Calculated properties

## ZnNiSrGe2 in I4mm
AM05 results
formation energy per atom: -0.40 eV per atom

## VCo2 in Immm
RPA@PBEsol results
remark: doubtful: it includes the strain energy of another functional's geometry
formation energy per atom: -0.03 eV per atom

## Ti4Si3Pd in P4/mmm
GGA-PBEsol results
formation energy per atom: -0.66 eV per atom

## Au3YP in P4mm
rSCAN results
formation energy per atom: -0.55 eV per atom

## ZnRh2Ba2 in R-3m
r²SCAN results
formation energy per atom: -0.33 eV per atom

## BaSrCa2S8 in P2
r²SCAN+rVV10 results
formation energy per atom: -1.65 eV per atom

## SrMgIn3 in I-4m2
PET-MAD-S 1.6 (machine-learned potential) results
formation energy per atom: -0.44 eV per atom

## HfSi7 in Fm-3m
r²SCAN+SOC results
formation energy per atom: 0.36 eV per atom

## GaCdAsSe in R3m
PET-OMat-S+D3(BJ) (machine-learned potential) results
formation energy per atom: -0.39 eV per atom

## Sn2AuPd2 in P-3m1
BEEF-vdW results
formation energy per atom: -0.36 eV per atom

## V6PbBa2O18 in C222
HSE results
formation energy per atom: -2.54 eV per atom

## InB4N3P2 in Imm2
r²SCAN results
formation energy per atom: 0.03 eV per atom

## Cs3Cl2Br in P-3m1
WC results
remark: doubtful: it includes the strain energy of another functional's geometry
formation energy per atom: -2.18 eV per atom

## InGa5Sb6 in P3m1
GGA-PBEsol results
formation energy per atom: -0.10 eV per atom

## InAl3Zn2Ti6 in I4mm
r²SCAN results
formation energy per atom: -0.34 eV per atom

## WVN2 in Pmm2
r²SCAN results
formation energy per atom: -0.84 eV per atom